First-principles data

Formula	Space group	Theory	Remark	Result
PrCoIrO6	P312	HSE06 hybrid DFT	4f moments left out	largest sphere-integrated Ir moment magnitude 1.18 Bohr magnetons; largest sphere-integrated O moment magnitude 0.18 Bohr magnetons
SrAgF5	C2/c	HSE06 hybrid DFT	-	largest sphere-integrated Ag moment magnitude 0.98 Bohr magnetons; largest sphere-integrated F moment magnitude 0.16 Bohr magnetons
La2TaVN5	P21	HSE06 hybrid DFT	-	largest sphere-integrated V moment magnitude 0.63 Bohr magnetons
Li5NiMn2O8	C2/m	HSE06 hybrid DFT	-	largest sphere-integrated Mn moment magnitude 2.63 Bohr magnetons; largest sphere-integrated Ni moment magnitude 0.95 Bohr magnetons